Calculations on the etch step (*Si)2(*SiH)SiH + H2O(g) → (*Si)2SiH(OH) + *SiH2 (H2O breaking the Si-Si dimer bond) on Si(100)(2×1)-H, one H atop each dimer atom (A = 1.18 nm² per surface cell) with ωB97M-V//r2SCAN+rVV10 with a CCSD(T) cluster correction (remark: r2SCAN+rVV10 missed its lab check on barriers) yield a ΔE‡ relative to the adsorbed state of 1.55 eV, an energy of the transition state relative to the isolated reactants of 1.30 eV, a reverse reaction barrier of 2.09 eV and a max_(i<j) (E_j − E_i) along the reaction path of 1.55 eV.
Calculations on an O atom (neighbours Ga at 1.84 Å (which has 4 O), In at 2.09 Å (4 O), In at 2.14 Å (5 O); 2.75 Å from the defect) at an O vacancy (charge +2; the missing O was bonded to 2 In and 1 Ga; nearest metals In at 2.1 Å, In at 2.3 Å, Ga at 2.7 Å, Ga at 3.3 Å and Ga at 3.9 Å) in amorphous InGaZnO4 of low density (4.75 g/cm³) with r2SCAN ΔSCF (remark: not checked against measurements; a learned potential made the glass; without the cell's charged background, about 0.2 eV higher per unit of positive charge) yield an O 1s binding energy relative to the average for oxygen in the defect-free film of 0.19 eV.
With LAK on r2SCAN geometries, we obtain for an O atom (bonded to 3 In and 1 Ga; 3.27 Å from the defect) at an O vacancy (charge 0; the missing O was bonded to 1 In and 2 Ga; nearest metals In at 1.7 Å, Ga at 1.8 Å, Ga at 2.5 Å, Ga at 3.3 Å and In at 3.4 Å) in non-crystalline In-Ga oxide of metal composition In:Ga = 2:1 (remark: such values missed their lab check; a learned potential made the glass; includes a lasting rearrangement of the glass) a C_Q(¹⁷O) of -2.43 MHz.
With PBEsol ΔSCF on r2SCAN+rVV10 geometries, we obtain for a surface Hf atom (bonded to 6 O, and to Cl of the adsorbate; 1.6 Å below the adsorbate-free surface's top heavy atom; one of 2 alike) beside the adsorbed product of the step O-H* + SiCl4 → O-SiCl3* + HCl on hydroxylated (-111) face of monoclinic-phase HfO₂ bearing 2.3 terminal and 2.3 bridging OH groups per square nanometer (areal coverage of 0.76 per square nanometer) (remark: its lab check passed, but had no case like this; its calibration, in a metal, may not carry over; the product may have lower forms; less sure for a transition metal in a compound) a Hf 4f7/2 binding energy (referenced to the vacuum level of the adsorbate-free surface, calibrated to one measured line) of 21.19 eV.
With DFT (PBEsol), we obtain for GaN (gallium nitride) (P6₃mc) (WZ, [0001] tension, other σ_ij = 0) (remark: not checked against measurements) an engineering strain at the peak of the tensile stress–strain curve of 13.9 %.
With r2SCAN+rVV10, we obtain for the reaction B-N + NH3 → B-NH2 + H-N of one molecule with one B-N bond in a-BN with sp² hybridization (at the TS geometry, for one 1.47 Å bond chosen as representative, with 3 N around the B under attack and 3 B around the leaving N, at 110° and 122° to the bond) (remark: the glass is a bond-switching model; the attacked bond doesn't fully break) a partial-Hessian imaginary frequency (remaining host atoms fixed) of 1452 cm⁻¹, a B(attacked)–N(leaving) distance of 1.65 angstrom, an internuclear distance r between the attacked boron and the nitrogen of the attacking molecule of 1.64 angstrom, a separation of the migrating hydrogen from the molecule-derived nitrogen of 1.38 angstrom and a distance d(N–H) between the leaving and transferred atoms of 1.26 angstrom.
With r2SCAN + Landauer transport, we obtain for the fcc Al(111) / MnP-type NiSi(010) junction (listed from the bottom up, matched at 4:1 surface cells, strained by up to 2.2%, each crystal's close-packed rows turned from the last one's by 14°) (remark: this method missed its lab check on sharp joins of pure metals; an idealized interface) an area-normalized resistance of 1.10 fΩ m², a mean electron reflection probability for incidence from the lower Al of 69.1 %, a mean reflection probability, electrons incident from upper NiSi of 23.4 % and a Landauer conductance per unit cross-sectional area of 0.4221 ×10¹⁵ S/m².
Calculations on N(CH₃)₂* + NH₃* → HN(CH₃)₂* + NH₂* on HfN(100) (Hf/N termination) with RPBE//rev-vdW-DF2 (remark: the program warned about an electronic state; a lower minimum lies just before the saddle; the top lies below the separated reactants or products) yield a reaction barrier referenced to the separately adsorbed reactants of 0.03 eV.
With LAK + Boltzmann transport with a constant mean free path, we obtain for SrSn4 (Cmcm) (r2SCAN structure, axes a < c < b) (remark: the same calculation in r2SCAN missed its lab check) an ordinary R_H (B ∥ a, B → 0, 295 K) of 1.17 ×10⁻¹⁰ m³/C, an ordinary Hall effect (OHE) coefficient in a weak b-axis magnetic field at 295 K (negative for electrons) of 2.58 ×10⁻¹⁰ m³/C, a weak-field ordinary Hall constant at 295 K for a c-axis field (positive if hole-like) of -0.075 ×10⁻¹⁰ m³/C and an orientationally averaged weak-field ordinary Hall coefficient at 295 K of 1.22 ×10⁻¹⁰ m³/C.
Calculations on Zr (single atom) / free-standing pristine 1L GaS with RPBE on r2SCAN+rVV10 geometries (remark: the same calculation in r2SCAN+rVV10 missed its lab check; the atom pulls one of the sheet's from its place) yield an E_TS − E_free atom for penetration through the sheet of -1.80 eV.
Calculations on the reaction Hf(NMe2)4 → Hf(NMe2)3* + NMe2* (Hf(NMe2)4 = tetrakis(dimethylamido)hafnium) on (110)-oriented Mo with a (2×1) superstructure of O in threefold hollows (one O per two surface Mo atoms) (slab cell with a surface area of 1.12 nm²) with RPBE//r2SCAN+rVV10 (remark: not checked against measurements) yield a ΔE, separated reactants → adsorbed products of 0.56 eV.
With hybrid DFT (HSE06), we obtain for a phosphorus dopant on an oxygen site in monoclinic gallium oxide (charge 0, spin 1/2, on the O site with 3 Ga at a mean 1.91 Å, about Cs symmetry, nucleus: O with 3 Ga at 1.85 to 1.95 Å, 2.83 Å from the atom with the most spin, mean of 2 alike) (remark: this charge is never the stable one) a l = 1 component of the spin population in the atom's PAW sphere of 0.042 electrons.
Calculations on vacancy-mediated tungsten diffusion in Mo₂C (dimolybdenum carbide) (Pbcn) (substituting for Mo, with an Mo vacancy partner, cell setting a < c < b, rich conditions bounded by the elemental phases or by spontaneous vacancy formation, other compounds neglected) with PBEsol on r2SCAN geometries (remark: the same calculation in r2SCAN missed its lab check; diffusion in real samples may be far faster) yield an activation energy of diffusion with equilibrium vacancies, Mo-rich of 5.70 eV and an activation energy of diffusion with equilibrium vacancies, C-rich of 5.40 eV.
With DFT (r2SCAN), we obtain for wurtzite Al₀.₆₇Sc₀.₃₃N doped with 16.7% Ga on the cation sites (ε = -1% (biaxial), (0001) film, Al₂₄Sc₁₆Ga₈N₄₈ SQS supercell, collective wurtzite-to-wurtzite inversion via the layered-hexagonal geometry) (remark: not checked against measurements) a ΔE_sw (switching barrier) of 343.7 meV per formula unit and an end-point energy difference of the switching path (final minus initial) at fixed dopant arrangement of 1.6 meV per formula unit.
With DFT (r2SCAN), we obtain for beryllium- and zirconium-codoped wurtzite AlN, with 4.17% and 4.17% of cation sites occupied, respectively (relaxed lattice parameters and positions (zero stress), one Al₄₄Be₂Zr₂N₄₈ SQS, no configurational averaging) (remark: not checked against measurements) a unit-cell parameter a of 3.121 angstrom and a lattice constant c of 4.976 angstrom.
Calculations on Gd-doped layered hexagonal Al₀.₇₅Sc₀.₂₅N (4.17% of cation sites, layers held flat) (relaxed lattice parameters and positions (zero stress), one Al₃₄Sc₁₂Gd₂N₄₈ SQS, no configurational averaging) with DFT (PBEsol) (remark: not checked against measurements) yield a relative energy with respect to the wurtzite phase of 100.7 meV per formula unit.
With LAK on r2SCAN geometries, we obtain for an In atom (bonded to 6 O; 3.21 Å from the defect) at interstitial H (charge +1; as a hydroxyl; nearest metals Zn at 2.3 Å, In at 2.6 Å, In at 2.7 Å, In at 2.8 Å and In at 2.9 Å) in amorphous In-Ga-Zn oxide (In:Ga:Zn = 5:1:3) (remark: such values missed their lab check, which had only other elements; a learned potential made the glass) a ¹¹⁵In quadrupolar coupling constant C_Q of 223 MHz.
Calculations on beta-LiPb (Pm-3m) (r2SCAN structure) with PBEsol + Boltzmann transport with a constant relaxation time (remark: the same calculation in r2SCAN missed its lab check on Hall coefficients for a constant mean free path; the lattice has imaginary phonons at 295 K in one or more functionals) yield an ordinary Hall coefficient for ω_cτ ≪ 1 at 295 K (R_H < 0 for electrons) of -0.236 ×10⁻¹⁰ m³/C.
With B3LYP-D4/C-PCM, we obtain for the second transition state in the aqueous oxidation of the Ge-Sn bond of GeF3-SnH3 (a cluster model of GeSn) by peracetic acid (3 further explicit waters, etchant at 1 mol/L, multistep oxidation; at this point: Sn-O forms, Ge-Sn breaks and H transfer) a distance between the central Ge and the leaving Sn of 3.665 angstrom and an abs(ν_imag) of 58 cm⁻¹.
Calculations on the (42-61) twin boundary in hcp Ru with RPBE (remark: the same calculation in r2SCAN missed its lab check) yield a grain boundary energy per unit area of 1.844 J m⁻².
With r2SCAN+rVV10, we obtain for the reaction butanal → C4H8O(CH3)* (in which the surface's Si-C bond parts, with what it took from the surface in brackets) on SiOCH model surface of methylated a-SiO₂ (2.8 Si-CH₃/nm², 1.4 OH/nm²) (slab cell with a surface area of 1.45 nm²) (remark: one patch of a glass that a learned potential made; the slab may have a lower form) a length of the new O-Si bond in the product of 1.59 angstrom and a length of the new C-C bond in the product of 1.51 Å.
With rev-vdW-DF2, we obtain for Al₅Co₂ (P6₃/mmc) (remark: not checked against measurements) a ΔG_f(200 °C), harmonic approximation of -0.436 eV/atom, a ΔG_f(300 °C), harmonic approximation of -0.432 eV/atom and a ΔG_f(400 °C), harmonic approximation of -0.427 eV/atom.
With HSE06 on r2SCAN+rVV10 geometries, we obtain for rutile TiO2 with 2 B for Ti and 1 O vacancy in 12 formula units (lowest arrangement found, stress-free, space group P1) (remark: not checked against measurements; the rutile cell is partly reconstructed; the rutile cell can't hold a distortion that may lower it) a calculated E_gap of 3.71 eV.
With rev-vdW-DF2, we obtain for the reaction BBB* → B2* + B* on Ir(111) (remark: this method missed its lab check) an activation barrier relative to the adsorbed reactant of 0.67 eV.
Calculations on BaCuSb (P63/mmc) (r2SCAN structure) with LAK + Boltzmann transport with a constant mean free path (remark: not checked against measurements; without dispersion, so weakly bound layers or chains may lie too far apart; its Fermi surface is small, so slight doping could change this greatly; it has a gap, or nearly one, in some functional, so may be no metal) yield a three-axis average of the transverse orbital MR at a field-mean free path product of 100 T nm of 4.4 %, a three-axis average of the transverse orbital MR at a field-mean free path product of 1000 T nm of 280 %, an ordinary (orbital) longitudinal magnetoresistance averaged over three axes at a field–mean-free-path product of 100 T nm of 0.13 % and an ordinary (orbital) longitudinal magnetoresistance averaged over three axes at a field–mean-free-path product of 1000 T nm of 1.7 %.
With RPBE//r2SCAN+rVV10, we obtain for the reaction Sc* + 3 F* + 3 SiCl4(g) → Sc vacancy + ScCl3(g) + 3 SiFCl3(g) at a top Sc atom (originally bonded to 6 F) on six-coordinated surface site of ScF₃(100) (A = 1.62 nm² per surface cell) (remark: r2SCAN+rVV10 missed its lab check on which materials etch; includes a rearrangement of the surface; the vacancy's form may be peculiar to r2SCAN+rVV10) an energy change of the overall reaction per etched atom of 3.32 eV.
With r2SCAN + T-matrix and Boltzmann transport, we obtain for As on P's site in zinc-blende BP (F-43m) (neutral, 1e20 defects/cm³) (remark: this method missed its lab check) a drop in κ_lat at T = 300 K of 57 % and an increase in inverse thermal conductivity at 300 K of 2.8 m K/kW.
With ωB97M-V//ωB97X-D3(BJ), we obtain for the dissociation of RuCl(NH₂)⁻ into Ru(NH₂) and Cl⁻ in the gas phase (remark: not checked against measurements) a D(0 K) of 2.40 eV.
Calculations on the gas-phase dissociative ionization e⁻ + Ru(EtCp)Et(CO)2 → Ru(EtCp)(CO)2 + C2H5⁺ + 2 e⁻ with ωB97M-V//ωB97X-D3(BJ) (remark: not checked against measurements) yield a thermochemical threshold at 0 K of 10.19 eV.
With r2SCAN+rVV10, we obtain for AsH3 adsorbed on bare α-Al2O3(0001) (coverage 0.73 per nm², intact) a net Bader charge of the adsorbate of 0.04 e and an adsorption-induced vacuum level shift of -0.67 eV.
Calculations on a carbon dopant on a silicon site next to a silicon vacancy defect in zinc-blende SiGe (F-43m) (an ordered alloy, charge -1, spin 1/2, about Cs symmetry, nucleus: Ge with 3 Si at 2.41 to 2.44 Å, with the most spin, mean of 2 alike) with hybrid DFT (HSE06) (remark: the ground state is unsure; may be spin-contaminated; the isotropic part lacks core polarization) yield a principal HFCC A(⁷³Ge), smallest in magnitude of -144 MHz, an intermediate-magnitude principal value of the ⁷³Ge hyperfine tensor of -145 MHz and a principal component of A(⁷³Ge) with the largest absolute value of -185 MHz.
Calculations on the gas-phase dissociation MeOCH2CH2OMe⁺ → CH3OCH2CH2 + OCH3⁺ (rearranged) (parent molecule: 1,2-dimethoxyethane) with ωB97M-V//ωB97X-D3(BJ) (remark: not checked against measurements) yield a D(0 K) of 1.83 eV.